We ran HSE06 on hexagonal Ar3Hg (P6_3/mmc, No. 194) and found that its computed band gap is 3.71 eV. We ran r2SCAN on tetragonal NdZnSbO (P4/nmm, No. 129) (remark: 4f levels left out) and found that its computed band gap is 0.45 eV. We ran HSE06+D3 on hexagonal RbBaAs (P6_3/mmc, No. 194) and found that its computed band gap is 1.11 eV. When (HF)4(NF3) (P1) is calculated with HSE06, the computed band gap is 9.02 eV. When triclinic La2Ni2I (P-1, No. 2) is calculated with r2SCAN, the computed band gap is 0.00 eV. We ran HSE06 on tetragonal lead molybdate (I4_1/amd, No. 141) and found that its computed band gap is 3.97 eV. We ran r2SCAN on ReAl2 (I4/mmm) and found that its computed band gap is 0.00 eV. When cubic RuGaSb (F-43m, No. 216) is calculated with PBEsol, the computed band gap is 0.00 eV. When AgGaCl4 (P-42c) is calculated with HSE06, the computed band gap is 4.69 eV. When monoclinic WMo4Te4Se6 (Cm, No. 8) is calculated with PBEsol, the computed band gap is 0.92 eV. When K2S2O7 (C2) is calculated with HSE06, the computed band gap is 7.16 eV. When rhombohedral AuSiSb (R3m, No. 160) is calculated with G0W0 with spin-orbit coupling, the computed band gap is 1.01 eV.